DFT results

trigonal HgZn3S4(11-20) [P3m1], 5.8 Å thick
functional: HSE06
ionization energy: 6.69 eV

monoclinic Hf3CuGa3 [C2/m]
functional: LDA
remark: doubtful: it includes the strain energy of another functional's geometry
formation energy: -0.48 eV/atom

hexagonal TiPtGa [P6_3/mmc]
functional: HSE06
density of states within about 0.2 eV of the Fermi level: 0.346 states/eV per atom

rhombohedral Ta3V3Rh2 [R32], neutral vacancy on the rhodium sublattice, 32 atoms per supercell
functional: HSE06
density of states within about 0.4 eV of the Fermi level: 0.633 states/eV per atom

orthorhombic Sr2SnSb2 [Cmc2_1]
functional: HSE06
computed band gap: 0.47 eV

orthorhombic PbSnTe2 [Pmma], neutral tin on the lead site, 32 atoms per supercell
functional: r2SCAN
density of states within about 0.4 eV of the Fermi level: 0.161 states/eV per atom

cubic MgTaRu2(110) [Fm-3m], 8.8 Å thick
functional: r2SCAN
density of states within about 0.2 eV of the Fermi level: 0.718 states/eV per atom

monoclinic HfZr2Ti3N6 [P2/m]
functional: N12
density of states within about 0.4 eV of the Fermi level: 0.455 states/eV per atom

2H-TaSe2, antimony replacing selenium, 2.78% Sb substitution
functional: HSE06+D3(BJ)
remark: doubtful: the cells may differ in a second way, such as a distortion that only some of them made, so their differences needn't come from the stated change
density of states within about 0.4 eV of the Fermi level: 0.413 states/eV per atom

orthorhombic Mg2CdS2Se [Cmc2_1], antimony replacing magnesium, sublattice concentration 1/12
functional: PBEsol
substitution energy: 3.99 eV

triclinic Ba3Au8Sn3 [P-1], arsenic replacing tin (5-fold site), sublattice concentration 1/6
functional: r2SCAN
remark: doubtful: the result may have an error that comes from the set-up or the analysis
mean distance from the doped site to its 5 nearest neighbours: 2.846 Å

tetragonal Zr4VIrGa2 [I4/mmm]
functional: SevenNet-0 (machine-learned potential)
elastic constant C44: 38.83 GPa
highest zone-centre vibration of the computed cell: 192.4 cm⁻¹
Poisson's ratio (Hill average): 0.398
longitudinal speed of sound in a polycrystal: 4.437 km/s
transverse speed of sound in a polycrystal: 1.825 km/s
elastic Debye temperature: 232.1 K

hexagonal ScZrS3 [P-6c2]
functional: SCAN
remark: doubtful: it includes the strain energy of another functional's geometry
formation energy: -1.97 eV/atom

monoclinic La6SbBi5(010) [C2/m], 20.8 Å thick
functional: r2SCAN
surface energy: 0.94 J/m2

orthorhombic Ti5NbAl6(001) [Immm], 11.9 Å thick
functional: rev-vdW-DF2
computed band gap: 0.00 eV

α-Ga2O3(0001) [R-3c], 9.0 Å thick
functional: HSE06@PBE
computed band gap: 4.53 eV
lab value: bulk Ga2O3 (α, corundum, R-3c): band gap 5.1 eV

tetragonal MgTiTa(110) [P4/nmm], 9.2 Å thick
functional: HSEsol
computed band gap: 0.00 eV

Y6In5Ga [Cmmm]
functional: PBEsol
remark: without LO-TO splitting
highest zone-center phonon frequency: 183 cm-1

orthorhombic Ge3Si2 [Imm2], aluminum replacing silicon (site 2 of 4), sublattice concentration 1/20
functional: SOGGA
remark: doubtful: it includes the strain energy of another functional's geometry
substitution energy: 0.61 eV

tetragonal Co3Ni2Si5 [P4/mmm]
functional: PBEsol
elastic constant C33: 258.2 GPa
elastic constant C44: 66.67 GPa
Poisson's ratio (Hill average): 0.411

chalcopyrite CuGaSe2, ruthenium replacing copper, sublattice concentration 1/10
functional: HSE06
computed widest gap near the Fermi level: 1.040 eV
computed gap between filled and empty levels: 1.040 eV
net spin moment of the cell: 3 μB
largest spin moment on one atom: 2.068 μB
lab value: undoped CuGaSe2 (I-42d): band gap 1.68 eV (bulk)

Ba2Au6Tl3In3 [Pm]
functional: HSE06
computed band gap: 0.00 eV

monoclinic Hf2GeSiO8 [C2], neutral vacancy on the hafnium sublattice (site 1 of 2), supercell size: 24 atoms, reference: pure elements
functional: MS2
remark: doubtful: it includes the strain energy of another functional's geometry
formation energy: 16.45 eV

tetragonal Mo7Ag [P4/mmm], neutral carbon interstitial, 32 atoms per supercell
functional: HSE06
density of states within about 0.4 eV of the Fermi level: 0.591 states/eV per atom